When LuNa<sub>2</sub>GaS<sub>4</sub> (I-4) is calculated with DFT-r2SCAN, the wavenumber of the lowest-lying optical phonon at the Brillouin zone centre (negative if imaginary) is 87.26 cm-1, the ε<sub>∞</sub> (isotropic average) is 3.868, the static refractive index n(0) averaged over directions is 1.967 and the linear birefringence (e-ray index minus o-ray index) is 0.010.
We ran mTASK on ScSb<sub>3</sub>Se<sub>4</sub>Te<sub>2</sub> (Cm) and found that its theoretical bandgap is 1.14 eV.
We ran DFT-PBEsol on Pb2Te5 (C2/m) and found that its formation enthalpy is -0.08 eV/atom.
We ran DFT-PBEsol on Pt<sub>2</sub>NiAl<sub>3</sub> (R3m) (+1% biaxial strain in the (11-20) plane) (remark: without LO-TO splitting) and found that its highest phonon wavenumber at q = 0 (without LO–TO splitting) is 326 cm-1.